Simulation summary

Q: What does DFT-HSE06 give for As3In4N (No. 156) (4.5 GPa)?
A: The DOS within ~0.2 eV of E_F is 0.049 states/eV per atom.

Task: estimate the DFT-HSE06 result for Ge9Pb7 (No. 156) (remark: without LO-TO splitting).
Answer: highest optical phonon frequency at Γ 249 cm⁻¹